First-principles data

Task: estimate the r2SCAN on HSE06 geometries result for the hydrogen–carbon complex (H_i–C_Si) in zincblende SiGe (an ordered alloy, charge 0, spin 1/2, about C3v symmetry, nucleus: Ge with 4 Si at 2.40 to 2.41 Å, 3.92 Å from the atom with the most spin, mean of 6 alike) (remark: the isotropic part lacks core polarization).
Answer: ⁷³Ge Fermi contact hyperfine interaction -3.40 MHz and ⁷³Ge anisotropic hf coupling A_aniso (A∥ = A_iso + 2A_aniso) -0.21 MHz